1. MoCl4 adsorbed on Si-terminated Mo3Si(110) precovered with 7.4 Cl per nm², 1.35 nm² cell: RPBE//rev-vdW-DF2 (remark: the same calculation in rev-vdW-DF2 missed its lab check on clean surfaces; the layer rearranges into a higher form than its reference, and a lower one may exist; it may split as it lands) change in adsorption energy from the clean surface (positive if weaker) 3.67 eV
2. CH₃O on Cp-precovered Rh(111) (1.9 Cp/nm²), 1.57 nm² surface supercell: r2SCAN+rVV10//rev-vdW-DF2 (remark: the same calculation in rev-vdW-DF2 missed its lab check on clean surfaces; the slab's lower magnetic state isn't used; the clean surface's cell may differ in width) change in adsorption energy from the clean surface (positive if weaker) 0.17 eV
3. Ru(acac)2(CO)2 adsorbed on Ru(0001) precovered with 5.7 NH per nm², 1.59 nm² cell, acac: acetylacetonate: rev-vdW-DF2 (remark: this method missed its lab check on clean surfaces) change in adsorption energy from the clean surface (positive if weaker) 0.57 eV
4. Sc(Me-amd)Cp2 adsorbed on Al/Sc-terminated Al3Sc(111) precovered with 6.9 CH3 per nm², 2.03 nm² cell, Me-amd: N,N'-dimethylacetamidinate: r2SCAN+rVV10//rev-vdW-DF2 (remark: the same calculation in rev-vdW-DF2 missed its lab check on clean surfaces; it binds differently on the clean surface) change in adsorption energy from the clean surface (positive if weaker) 0.57 eV
5. SiH2I2 adsorbed on Ni-terminated δ-Ni2Si(100) (axes b < a < c) precovered with 5.7 I per nm², 1.05 nm² cell: optB88-vdW//rev-vdW-DF2 (remark: the same calculation in rev-vdW-DF2 missed its lab check on clean surfaces; an adsorbed state may be short-lived; an adsorbate has partly split; it may split as it lands) change in adsorption energy from the clean surface (positive if weaker) 1.46 eV
6. AlH(CH3)2 adsorbed on Al-terminated RuAl(100) precovered with 1.9 chd per nm², 1.61 nm² cell, chd: 1,3-cyclohexadiene: r2SCAN+rVV10//rev-vdW-DF2 (remark: the same calculation in rev-vdW-DF2 missed its lab check on clean surfaces; the clean surface's cell may differ in width) change in adsorption energy from the clean surface (positive if weaker) -0.09 eV
7. SiH₃SiH₂SiH₂ adsorption on CoSi(100) terminated by both Co and Si, bearing 1.9 preadsorbed ethylcyclopentadienyl ligands per nm², 1.56 nm² surface supercell: rev-vdW-DF2 (remark: this method missed its lab check on clean surfaces; an adsorbate has partly split; an adsorbed state may be short-lived; the clean surface was searched harder than the layer; the clean surface's cell may differ in width) change in adsorption energy from the clean surface (positive if weaker) 0.31 eV
8. SiH₃CH₃_ad on the Si termination of tetragonal MoSi₂(112) already bearing O adatoms at an areal density of 12.1 nm⁻², 1.24 nm² surface supercell: optB88-vdW//rev-vdW-DF2 (remark: the same calculation in rev-vdW-DF2 missed its lab check on clean surfaces; the surface itself rearranges; the layer has a lower arrangement that the search missed; may include a further rebuilding of the surface; it binds differently on the clean surface) change in adsorption energy from the clean surface (positive if weaker) -0.35 eV
9. HCHO(ads) on Mo(110) with an initial EtCp coverage of 2.3 per nm², 1.75 nm² surface supercell: RPBE//rev-vdW-DF2 (remark: the same calculation in rev-vdW-DF2 missed its lab check on clean surfaces; the clean surface's cell may differ in width) change in adsorption energy from the clean surface (positive if weaker) 0.36 eV
10. HCOOH on the methylcyclopentadienyl-modified Ir(111) slab (initial MeCp surface density 1.9 per nm²), 1.61 nm² surface supercell: RPBE//rev-vdW-DF2 (remark: the same calculation in rev-vdW-DF2 missed its lab check on clean surfaces; the clean surface's cell may differ in width) change in adsorption energy from the clean surface (positive if weaker) 0.35 eV
11. Ni(tmeda)Cl2 adsorbed on Ni/Si-terminated NiSi(111) precovered with 5.2 CH3 per nm², 1.54 nm² cell, tmeda: tetramethylethylenediamine: r2SCAN+rVV10//rev-vdW-DF2 (remark: the same calculation in rev-vdW-DF2 missed its lab check on clean surfaces; it may split as it lands; may be bound too weakly, as this method favours another spin; it binds differently on the clean surface) change in adsorption energy from the clean surface (positive if weaker) 2.09 eV
12. Si₂Cl₆ adsorbate on CoSi₂(111) (Si termination) precovered with acetylacetonate at 3.4 nm⁻², 1.49 nm² cell, acac: acetylacetonate: rev-vdW-DF2 (remark: this method missed its lab check on clean surfaces; the surface itself rearranges; the layer rearranges into a lower form than its reference; the layer has a lower arrangement that the search missed; the clean surface's cell may differ in width) change in adsorption energy from the clean surface (positive if weaker) 0.05 eV
13. AlH(CH₃)₂ on hfac-precovered (2.2 nm⁻²) Al-terminated θ-CuAl₂(001), 1.83 nm² cell, hfac: hexafluoroacetylacetonate: optB88-vdW//rev-vdW-DF2 (remark: the same calculation in rev-vdW-DF2 missed its lab check on clean surfaces; the layer rearranges into a lower form than its reference; the search may have missed a lower arrangement of the layer; the clean surface's cell may differ in width) change in adsorption energy from the clean surface (positive if weaker) 0.01 eV